Calculations on a two-dimensional structure of ordered Hf0.5Zr0.5Se1.25S0.75 with PET-OMAD-S+D3(BJ) (machine-learned potential) yield a mixing energy relative to isostructural HfZrSe4 and HfZrS4 sheets of 0.008 meV/atom.